Computed values

We ran HSE03 on ordered ZnS0.5Se0.5 (R3m, #160) and found that its calculated E_g is 2.4 eV.